Task: estimate the one-shot HSE06 on r2SCAN+rVV10 orbitals and geometries result for a free-standing (100) film of 6 cation layers cut from monoclinic (P21/c) ZrO2 (with 1 × (O replaced by NH) on each face per 28 Å² cell) (remark: not checked against measurements; sensitive to the arrangement of H; the k-mesh can miss a band edge).
Answer: ionisation potential averaged over the two faces 6.83 eV, electron affinity referenced to the mean vacuum level of the two surfaces 1.67 eV and calculated VBM–CBM gap (counting any surface states) 5.15 eV

Task: estimate the one-shot HSE06 on r2SCAN+rVV10 orbitals and geometries result for a free-standing ($\bar{1}$11) slab of monoclinic (P21/c) HfO$_2$ with 5 cation layers (with 5 adsorbed H$_2$O per face in a 44 Å² surface unit cell) (remark: this method missed its lab check; some molecules are loosely bound and turn easily; sensitive to the arrangement of H; the k-mesh can miss a band edge).
Answer: IE from the bulk valence band edge (two-face mean) 7.28 eV

Q: What does r2SCAN+rVV10 give for a t-Hf$_{0.5}$Zr$_{0.5}$O$_2$ (001) slab in vacuum (P42/nmc, 4 cation layers) (indices based on a 3.6 × 3.6 × 5.2 Å unit cell, layered Hf/Zr ordering, bare surfaces) (remark: not checked against measurements; it may have no barrier to the lower form; only metastable; the k-mesh can miss a band edge)?
A: The ionisation potential averaged over the two faces is 7.61 eV, the electron affinity referenced to the mean vacuum level of the two surfaces is 3.51 eV and the calculated VBM–CBM gap (counting any surface states) is 4.11 eV.